Calculated properties

When the reaction [CO2]H* + RuO4 → [CO2]ORuO2(OH)* at a full inhibitor layer of HCOOH (bound by HCOOH + OH* → CHO2* + H2O; 4.1 per nm²), less one molecule per cell, on amorphous SiO2 with 4.1 OH/nm² (1.45 nm² supercell) is calculated with r²SCAN+rVV10 (remark: one patch of a glass that a learned potential made; the reference layer relaxed to a lower form; the slab has a lower form), the TS bond length of the reacting H–O pair is 1.25 angstrom, the TS bond length of the reacting C–O pair is 2.10 angstrom and the TS bond length of the reacting C–H pair is 1.31 angstrom.